Simulation summary

2H-WSe2, N_Se defect, 2H polytype, at the measured lattice, charge -1, atom: Se with 3 W at 2.54 Å and 1 N at 2.85 Å, 2.9 Å from the defect / DFT (r2SCAN) / net Bader charge on Se in the ground state: -0.54 e / Se Bader charge variation ΔQ with respect to the perfect lattice: 0.01 e